Calculated properties

Calculations on Zn2Mg2BeTe5 in R3m, No. 160 with PET-OMat-S (machine-learned potential) yield a modulus of rigidity (Hill average) of 17.64 GPa, a Young's modulus (Voigt–Reuss–Hill average) of 46.09 GPa, an elastic stiffness constant C11 of 64.56 GPa, an elastic stiffness constant C12 of 26.23 GPa, an elastic stiffness constant C13 of 23.91 GPa and an elastic stiffness constant C33 of 81.31 GPa. With DFT (LDA), we obtain for CsRbGe2F6 in Pm a volume per atom of 18.4 A^3/atom. With r2SCAN+rVV10, we obtain for D03 triiron silicide ([110] axis strained uniaxially by -3.6%) a DOS within ~0.2 eV of E_F of 0.685 states/eV per atom, an average band velocity magnitude at E_F of 4.059 10⁵ m/s, a spin polarization ratio near the Fermi energy of -40.17 %, a maximum atom-resolved spin moment of 2.652 μB, a strain energy of 2.672 meV/atom and a uniaxial stress σ (positive in tension) of -2.007 GPa. In the lab, unstrained Fe3Si (DO3, Fm-3m) shows an ordered moment of 2.2 μB (for Fe, B site). With TM, we obtain for SnCs2Cl4IBr in I4mm, No. 107 an E_f of -1.60 eV per atom. With MS-PBEl, we obtain for SrBa4Te5 in R-3m, No. 166 (+3.6% uniaxial deformation along [0001], cell otherwise fixed) a calculated energy band gap of 2.09 eV. With DFT-r2SCAN, we obtain for Y2InScN4 in C2/m, No. 12 an effective mass of electrons of 0.39 m₀. Calculations on Be4S3O in P-43m, No. 215 (cell parameters taken from Be4Se3O) with DFT-r2SCAN yield a low-frequency dielectric constant of 49.4. Calculations on PtHf2S6 in P-3m1, No. 164 ([11-20] axis strained uniaxially by +2%) with HSE06+D3 yield an avg. transverse strain ε_T of -0.446 %. With PET-OMAD-S (machine-learned potential), we obtain for SrAgI5Br in P1 an E_f of -0.84 eV per atom. With DFT-PBEsol, we obtain for CuZrMg2 in P4/mmm, No. 123 a volume per atom of 18.3 A^3/atom. Calculations on CuTi3N in P63/mmc, No. 194 (cell parameters taken from Ti3AuN) with SCAN+rVV10 yield a DOS within ~0.2 eV of E_F of 0.736 states/eV per atom. With HSE06+D3, we obtain for H5NBr2 in Imm2, No. 44 a longest Br bond length in the first coordination shell of 2.054 Å. Calculations on SrGeNb2O8 in C2/m, No. 12 with DFT-r2SCAN yield a mass per unit volume of 4.375 g/cm^3, a mean nearest-neighbor separation of 1.899 Å, a unit-cell edge length a of 8.682 Å, a length of lattice vector b of 5.801 Å, a unit-cell edge length c of 7.147 Å and a β angle of the conventional unit cell of 91.41 deg. With DFT-r2SCAN, we obtain for Sn3SiGe3C3 in Cm, No. 8 an average distance from Si to the nearest atom of 2.373 Å and an average distance from Ge to the nearest atom of 1.988 Å. With DFT-r2SCAN, we obtain for Bi2PdLa in P4/nmm, No. 129 a calculated energy band gap of 0.00 eV. Calculations on Pd3ScAl2 in P4/mmm, No. 123 with DFT-PBEsol yield an elastic stiffness constant C33 of 240.7 GPa, an elastic stiffness constant C44 of 71.35 GPa, a direction-averaged Drude plasma frequency of 5.753 eV, an ab-plane unscreened plasma frequency of 6.302 eV, a c-axis Drude plasma frequency of 4.457 eV and an orientation-averaged ρλ product of 10.57 10⁻¹⁶ Ω m². With revTPSS, we obtain for PbCa2Cl6 in C2/m, No. 12 (remark: doubtful: it includes the strain energy of another functional's geometry) an E_f of -2.02 eV per atom. Calculations on RhPtMo2 in P4/mmm, No. 123 with PET-MAD-S 1.6 (machine-learned potential) yield an E_f of -0.25 eV per atom. With DFT-r2SCAN, we obtain for AuK5O2S in P4/mmm, No. 123 (remark: without LO-TO splitting) a maximum zone-center phonon frequency (no LO-TO splitting) of 614 cm⁻¹. With DFT-HSE06, we obtain for K2BaPtO4 in I-4m2 a modulus of rigidity (Hill average) of 26.04 GPa, a Young's modulus (Voigt–Reuss–Hill average) of 68.03 GPa, an elastic stiffness constant C11 of 136.8 GPa, an elastic stiffness constant C12 of 69.90 GPa, an elastic stiffness constant C13 of 21.03 GPa and an elastic stiffness constant C33 of 74.92 GPa. With MACE-MPA-0 (machine-learned potential), we obtain for Ga4Ta2Sc in I4/mmm, No. 139 a lowest Γ-point phonon frequency excluding acoustic modes (imaginary reported as negative) of 49.47 cm⁻¹. Calculations on NbAg4 in I4/m (-3% biaxial strain in the (001) plane) with HISS yield a DOS within ~0.2 eV of E_F of 0.525 states/eV per atom, a strain energy of 7.453 meV/atom and a mean in-plane normal stress in the tension-positive convention of -3.396 GPa. With DFT-r2SCAN, we obtain for AlNi2 in Cmc21, No. 36 a DOS within ~0.2 eV of E_F of 0.718 states/eV per atom. With WC, we obtain for Ru2CuAl9 in P-3m1 a volume per atom of 14.4 A^3/atom.